Simulation summary

LuAu2In (Fm-3m), Al substituting for In, 1 of 8 replaced / AM05 / density of electronic states g(E) within roughly 0.4 eV on either side of the Fermi level 0.367 states/eV per atom
germanium phosphide, Te substituting for P (site 1 of 3) in a sheet, 1 of 18 replaced / DFT-PBE (remark: doubtful: it includes the strain energy of another functional's geometry) / energy of substitution 0.95 eV